First-principles data

an extra Rh atom in amorphous TeO2, charge +2, Fermi level at mid-gap, mean over cells' lowest sites / r2SCAN (remark: not checked against measurements; a learned potential made the glass) / solution energy referenced to bulk Rh 1.50 eV / formation energy with μ_Rh set to the energy of an isolated Rh atom -3.91 eV
amorphous In-Ga-Zn oxide (In:Ga:Zn = 1:2:1), Zn atom (bonded to 4 O at 1.90 to 2.04 Å), defect-free, quenched sample 6 / r2SCAN (remark: such values missed their lab check; a learned potential made the glass) / ⁶⁷Zn quadrupolar coupling constant C_Q 24.7 MHz / electric-field-gradient (EFG) asymmetry η 0.56
Zn2SnO4 (dizinc stannate) (#91), cerium incorporated on the tin sublattice (CeSn), with the pure elements as reservoirs / r2SCAN with HSE06 band edges (remark: not checked against measurements) / defect formation energy E^f for a mid-gap Fermi level -3.85 eV / lowest-formation-energy charge state at midgap 0.00 e
H_i in a-Ga-Zn-O (Ga:Zn = 1:1), 162-atom sample no. 8 / DD-PBE0 + transition-state theory with r2SCAN prefactors (remark: a learned potential made the glass; the activation energy is too high, to judge by measurements) / log₁₀(D / cm² s⁻¹) in charge state +1 at 100 °C -16.4
ZnO (P63mc), N on O's site at the threading mixed (a+c) dislocation, Burgers vector 1/3⟨11-23⟩, line along [0001], glide plane (1-100), lowest core structure found, one defect per 10.4 Å of line / HSE06 on r2SCAN geometries (remark: not checked against measurements) / thermodynamically stable defect charge state at the core, midgap Fermi level 2 e / ground-state charge of the defect in bulk material away from the dislocation, EF at the middle of the band gap 0.00 e / Fermi level above the bulk VBM at which the defect at the core changes between charge states +2 and 0 1.39 eV / Fermi level above the bulk VBM at which the defect at the core changes between charge states 0 and -1 1.77 eV / Fermi level above the bulk VBM at which the defect in the bulk changes between charge states +1 and 0 0.01 eV / Fermi level above the bulk VBM at which the defect in the bulk changes between charge states 0 and -1 1.38 eV
a 6-atom Au cluster on monolayer MoTe2, lowest form found, unreacted with the surface / r2SCAN+rVV10 (remark: this method missed its lab check; the program warned about an electronic state; the flat form isn't level) / single-atom removal energy, referenced to an isolated adatom on the surface 1.96 eV
*SiHCl2 → *SiHCl + *Cl on the Si/Ti-terminated Ti5Si3(0001) facet / harmonic transition-state theory on optB88-vdW//rev-vdW-DF2 (remark: the same calculation in rev-vdW-DF2 missed its lab check on barriers; the program warned about an electronic state; no saddle was found on the path) / log10(k1/s⁻¹), forward step, T = 200 °C 10.2 / log10(k1/s⁻¹), forward step, T = 300 °C 10.9 / log10(k1/s⁻¹), forward step, T = 400 °C 11.5 / log₁₀(k_−1/s⁻¹), reverse step, per site with θ = 1 for each reacting adsorbate, T = 300 °C -0.4
Cu2Lu (#74) / TASK (remark: not checked against measurements) / specific Sharvin conductance, (001) plane 0.572 ×10¹⁵ S/m² / specific Sharvin conductance, (100) plane 0.808 ×10¹⁵ S/m² / specific Sharvin conductance, (010) plane 0.557 ×10¹⁵ S/m² / specific Sharvin conductance, (110) plane 0.796 ×10¹⁵ S/m² / specific Sharvin conductance, (101) plane 0.753 ×10¹⁵ S/m² / specific Sharvin conductance, (011) plane 0.571 ×10¹⁵ S/m²
amorphous In-Ga mixed oxide with a molar In-to-Ga ratio of 3:1, In atom (bonded to 6 O at 2.13 to 2.35 Å), defect-free, quenched sample 6 / HSE06 on r2SCAN geometries (remark: such values missed their lab check, which had only other elements; a learned potential made the glass) / ¹¹⁵In NMR quadrupolar coupling parameter C_Q 82 MHz
Cu(acac)2 adsorbed on Al/Cu-terminated η2-CuAl(001) (axes b < c < a), acac: acetylacetonate / r2SCAN+rVV10//rev-vdW-DF2 (remark: the same calculation in rev-vdW-DF2 missed its lab check on binding energies) / Gibbs free energy change on adsorption (harmonic) at 200 °C and 10 Pa -3.16 eV / Gibbs free energy change on adsorption (harmonic) at 300 °C and 10 Pa -2.87 eV / Gibbs free energy change on adsorption (harmonic) at 400 °C and 10 Pa -2.58 eV
gaseous ZrCl3(NiPr2)⁻, doublet, anion of: trichloro(diisopropylamido)zirconium / ωB97X-D3(BJ) / Hirshfeld charge on Zr 0.36 e / lowest Hirshfeld (stockholder) charge at any one chlorine centre -0.36 e / highest q_Hirshfeld among the Cl atoms -0.35 e / q_Hirsh(NiPr₂) -0.30 e / net Hirshfeld spin population at the Zr site 0.80 / Hirshfeld atomic spin population of each Cl 0.04
SiC (carborundum) (#216), in biaxial tension in (111), equal strains in the plane, free along its normal / r2SCAN / dilatation (V − V0)/V0 at ε_biaxial = 24% 49.5 % / dilatation (V − V0)/V0 at ε_biaxial = 26% 54.0 %
In2O3 in the amorphous phase, O atom (bonded to 4 In; 2.34 Å from the defect) at interstitial H (charge +1; as a hydroxyl; nearest metals In at 2.5 Å, In at 2.6 Å, In at 2.6 Å, In at 3.0 Å and In at 3.4 Å) / HSE06 on r2SCAN geometries (remark: such values missed their lab check; a learned potential made the glass; the sign means little, as η is near 1) / C_Q (e²qQ/h) of ¹⁷O -1.30 MHz
amorphous In-Ga mixed oxide with a molar In-to-Ga ratio of 2:1, In atom (bonded to 6 O; 2.73 Å from the defect) at interstitial H (charge +1; as a hydroxyl; nearest metals In at 2.5 Å, In at 2.7 Å, In at 2.7 Å, In at 2.8 Å and In at 2.9 Å) / r2SCAN (remark: such values missed their lab check, which had only other elements; a learned potential made the glass) / ¹¹⁵In NMR quadrupolar coupling parameter C_Q -244 MHz / electric-field-gradient (EFG) asymmetry η 0.57
F at the Σ5 (001) twist grain boundary in fcc Ir, substituting for Ir, 2.71 solute atoms per nm² / r2SCAN (remark: the solute changed the boundary's structure) / shortest F-Ir contact 2.04 Å / Bader charge on the fluorine solute -0.66 e / Δδn (normal expansion, relative to clean GB) -0.06 Å
electron-induced fragmentation of a free TiCl3(OAc) molecule into TiCl3 + OAc⁺ + 2e⁻ with the ion in a rearranged structure / CCSD(T)//ωB97X-D3(BJ) (remark: not checked against measurements; some of this molecule's thresholds have a large triples correction) / thermochemical threshold at 0 K 11.97 eV
hexagonal boron nitride, magnesium–hydrogen defect pair (Mg_B–H_i), at the measured lattice, charge +1, spin 1/2, about C1 symmetry, nucleus: Mg with 4 N at 1.96 to 2.12 Å and 1 H at 2.12 Å, part of the defect, 2.0 Å from the atom with the most spin / PBEsol on HSE06 geometries (remark: the isotropic part lacks core polarization) / A_iso(²⁵Mg) 5.59 MHz / axial component b of the ²⁵Mg hyperfine tensor (A∥ = A_iso + 2b) -0.51 MHz
W2C (P-31m), V migration by the vacancy mechanism, on W's site, paired with a vacancy of W / optB86b-vdW on r2SCAN geometries (remark: not checked against measurements; activation energies built on it missed their lab check) / energy barrier for migration parallel to [001] 2.52 eV / upper limit on the migration energy for diffusion in all three dimensions 2.70 eV / highest saddle-point energy for solute jumps, relative to the most stable solute–vacancy pair 2.19 eV
reaction MoCp2Cl2* → Mo(cyclo[CCHCHCHCH])CpCl2* + H* on Mo(110) precovered with 11.4 H per nm², 1.75 nm² cell / harmonic transition-state theory on r2SCAN+rVV10//rev-vdW-DF2 (remark: the same calculation in rev-vdW-DF2 missed its lab check on clean surfaces' barriers; any barrier to entering the layer is left out; may be too fast, as any rise to the separated fragments isn't counted) / log10(sr) at 300 °C, with sr the reactive sticking coefficient without blocking by the layer 0.0
La2O3 (0001) (hexagonal, hydroxylated, 10.0 OH/nm²), reaction O-H* + La(iPrCp)3 → O-La(iPrCp)2* + iPrCpH (first ligand exchange), 1.20 nm² cell / RPBE//r2SCAN+rVV10 (remark: not checked against measurements) / binding energy before reaction (negative if bound) 1.00 eV / reaction energy from separated reactants to separated products 0.15 eV / reaction energy at the most stable site found, from separated reactants to separated products -0.06 eV / reaction energy ΔE, separated reactants → adsorbed products (before desorption) 1.20 eV / E_des of the gaseous product -1.05 eV
surface reaction SiH4* → SiH3* + H* on silicon-terminated NbSi2(10-12) precovered with 3.9 N(CH3)2/nm², 1.53 nm² cell / harmonic transition-state theory on RPBE//rev-vdW-DF2 (remark: the layer rearranges into a higher form than its reference, and a lower one may exist) / log₁₀(k_−1/s⁻¹), reverse step, per site with θ = 1 for each reacting adsorbate, T = 300 °C 9.3
PbSe (lead(II) selenide) (#225), (100) facet, 15.4 Å slab, relaxed in the 1×1 cell, cut between atomic planes 3.09 Å apart, with Pb and Se outermost on both sides, for the outermost Se atom / r2SCAN / vertical shift from the bulk lattice site (positive towards the vacuum) -0.10 Å / displacement parallel to the surface from the ideal bulk site 0.00 Å / Bader effective charge Q -0.95 e / nearest Se–Pb separation 2.928 Å
a single H adatom on bare α-quartz SiO2(0001), closed by siloxane bridges / r2SCAN+rVV10 (remark: not checked against measurements) / adsorption energy relative to the free atom (negative = bound) -0.049 eV
ordered Hf0.5Zr0.5O2 (#7), aluminum–hydrogen defect pair (Al_Zr–H_i), polar orthorhombic phase, Hf and Zr in alternate (001) planes, charge +1, spin 1/2, about C1 symmetry, nucleus: O with 1 Zr at 2.04 Å, 1 Hf at 2.11 Å and 1 O at 2.28 Å, with the most spin / r2SCAN on HSE06 geometries (remark: a lower, rearranged state exists; in a test radical the isotropic part was over 25% off the all-electron value) / Fermi contact hyperfine coupling a_iso of ¹⁷O -74.3 MHz / ¹⁷O dipolar hyperfine coupling T (A∥ = a_iso + 2T) -89.7 MHz
amorphous In-Zn oxide (In:Zn = 2:1), O atom (bonded to 2 In and 1 Zn; 3.75 Å from the defect) at interstitial H (charge -1; as a hydroxyl; nearest metals Zn at 2.4 Å, Zn at 2.7 Å, Zn at 2.7 Å, In at 2.8 Å and In at 2.9 Å) / r2SCAN (remark: not checked against measurements; a learned potential made the glass; it may ionize in a larger cell; metals trap two of the electrons, and in HSE06 such forms are almost never as stable as charge +1; includes a lasting rearrangement of the glass; without the cell's charged background, about 0.2 eV higher per unit of positive charge; with the core hole its sign may differ) / O 1s XPS binding energy shift (initial-state approximation) referenced to the mean of all O sites in the defect-free film -0.33 eV / initial-state O 1s core-level shift (CLS) from the same atom's binding energy in the pristine structure -0.36 eV
AsH3 adsorbed on GaN(0001), with NH2 on three in four of the top Ga atoms and NH3 on the rest, coverage 0.95 per nm², intact / HSE06-D3//r2SCAN+rVV10 (remark: not checked against measurements; the slab has an unscreened polarization field) / Ead (negative values indicate attraction to the surface) -0.28 eV
an extra Cl atom in amorphous TaC, mean over cells / r2SCAN (remark: not checked against measurements; a site's energy may be too low, if the glass itself settled; a most stable site has a host atom moved to another place, and a lower one may have been missed; an unconverged hop may be higher; leaves out a cell with no converged saddle; a learned potential made the glass) / ZPE correction to the diffusion activation energy 0.00 eV
monoclinic ZrO2 (P21/c), Hf on Zr's site next to N on O's site, charge -1, on the O site with 4 Zr at 2.15 to 2.27 Å, atom: Hf with 6 O at 2.07 to 2.27 Å and 1 N at 2.18 Å, part of the defect / r2SCAN / ground-state Bader charge of Hf 2.62 e
p(2×2) buckled-dimer reconstruction of clean Si(100), band of the symmetric C-H stretch of CH3 bonded to Si (3 modes per cell) at the reacting site after the step SiMe3Cl → SiMe3* + Cl*, 1.2 nm² cell / r2SCAN+rVV10 (remark: not checked against measurements; the product may have lower forms) / IR intensity per cell with the field normal to the surface 2.2 km/mol
gaseous RuCl3, name: ruthenium trichloride / binary-encounter-Bethe (BEB) theory on G0W0 levels//ωB97X-D3(BJ) (remark: not checked against measurements) / peak electron-impact total ionization cross section (TICS) 15.4 Å² / electron energy at which the ionization cross section peaks 72 eV
splitting of the Si–Si bond of the SiGe model cluster SiF3-Si(SiH3)2GeH3 in water with HF2⁻ as the etching species, 3 further explicit waters, etchant at 1 mol/L, associative path / ωB97M-V/SMD//B3LYP-D4 (remark: this method missed its lab check; no saddle was found, so a constrained structure stands in for it) / Gibbs free energy of the first transition state (Si-F bond formation) relative to the separated reactants at 25 °C 21.7 kJ/mol
interstitial-type O defect near the boundary of non-crystalline HfO2 on non-crystalline SiO2, 1.0 Å into the amorphous HfO2 from interface 2, bonded to 2 Hf + 1 O at charge +2, bonded to 2 Hf + 1 Si at charge -2 / HSE06 (remark: one site in one model; the defect moves or rebonds away from this site) / total spin magnetic moment (q = -1) 1 μ_B / O–Si bond length, the shortest bond of the O atom, in charge state -1 1.643 Å / IAO charge of the O atom, charge state -1 -0.88 e / maximum Hirshfeld spin moment on a single atom (O), charge state -1 0.61 μ_B